Simulation summary

Formula, Symmetry, Theory, Average volume per atom [A^3/atom]
tetragonal AlN2Sc, I41/amd, r²SCAN, 10